Calculated properties

compound & functional & remark & result \\
\hline
gas-phase reaction SiH2(SMe2) → SiH2 + Me2S & PBE0-D3(BJ) & not checked against measurements & bond dissociation enthalpy at 298 K 132.2 kJ mol⁻¹; ΔrS(298 K, 1 bar) 142 J/(mol K) \\
gas-phase reaction TaCl4(O2CH) → TaCl4 + O2CH & ωB97M(2)//PBE0-D3(BJ) & not checked against measurements & bond dissociation enthalpy at 298 K 415.8 kJ mol⁻¹ \\
gas-phase reaction BH2(OiPr) → BH2 + OiPr & PBE0-D3(BJ) & not checked against measurements & bond dissociation enthalpy at 298 K 575.2 kJ mol⁻¹; ΔrS(298 K, 1 bar) 169 J/(mol K) \\
gas-phase reaction NbF4(OtBu) → NbF4 + OtBu & ωB97M(2)//PBE0-D3(BJ) & not checked against measurements & bond dissociation enthalpy at 298 K 406.6 kJ mol⁻¹ \\